Simulation summary

crystal	symmetry	method	result
KBaCu2Sb2	P21/c, monoclinic	r²SCAN+rVV10	theoretical density 5.28 g/cm3; signed distance to the hull of all other phases (positive above) 52 meV per atom; cohesive energy Ec 3.39 eV/atom; total DOS at the Fermi energy 0.22 per eV per atom
Sr2BiCdO6	P21/c, monoclinic	r²SCAN	magnetization M 0.10 μB/atom